Computed values

WRh3Al2 intermetallic in P4/mmm, (110) face, 12.1 Å thin film | r2SCAN+SOC | DOS near EF (about ±0.2 eV) 0.388 states/eV per atom
yttrium vanadium oxide (Y6VO12) in R-3, neutral Cu interstitial (Cu_i), cell size N_atoms = 38 | GGA-PBEsol | degree of spin polarisation around EF -77.68 % | maximum atom-resolved spin moment 0.554 μB
calcium cadmium copper oxide (Ca4Cd3CuO8) in I4/mmm | AM05 (remark: doubtful: it includes the strain energy of another functional's geometry) | E_form -1.77 eV atom⁻¹
In2AlN2As in Imm2, Ge substituting for In, 1 in 10 | MACE-MPA-0 (machine-learned potential) | substitutional energy 0.39 eV
TiNi3Si4 in Pmc21, neutral Ni vacancy (8-fold site), 32-atom cell, from the pure elements | r²SCAN | formation energy E_f 1.82 eV
MnNi2 intermetallic in I41/amd | r2SCAN+rVV10 | volume per atom 11.4 Å³ per atom
In6GaAs6Sb in P1, neutral As vacancy (site 3 of 6), 28-atom cell | HSE | calculated maximum gap around the Fermi energy 0.276 eV | calculated HOMO-LUMO gap 0.000 eV
1T-NbS2 in P-3m1, Mg substituting for Nb, 25% Mg | r2SCAN+D3(BJ) | DOS near EF (about ±0.4 eV) 0.285 states/eV per atom
ZnCd3Ge4N8 in P1 | SevenNet-0 (machine-learned potential) | isotropic shear modulus μ (Hill approximation) 64.35 GPa | Hill-averaged Young's modulus 167.8 GPa | highest Γ-point phonon frequency of the simulation cell 722.5 cm⁻¹ | mixing enthalpy with respect to Pna21 ZnGeN2 and Pna21 CdGeN2 16.04 meV atom⁻¹ | Poisson's ratio (Hill) 0.304 | longitudinal sound speed in the polycrystalline material 5.993 km/s
vanadium gallium carbide (V3GaC2) in P63/mmc | HSE | DOS near EF (about ±0.4 eV) 0.380 states/eV per atom
barium cerium nitride (BaCeN2) in P63/mmc, neutral Ce vacancy defect (VCe), cell size N_atoms = 32 | r²SCAN | calculated maximum gap around the Fermi energy 0.775 eV | calculated HOMO-LUMO gap 0.000 eV
La4RhIn intermetallic in C2/c, Cd incorporated on the In sublattice (CdIn), 1-in-4 replacement | SevenNet-l3i5 (machine-learned potential) | substitutional energy 0.45 eV